With r²SCAN+U, we obtain for Rb3UO4 in Cmmm an enthalpy of formation of -2.5 eV per atom.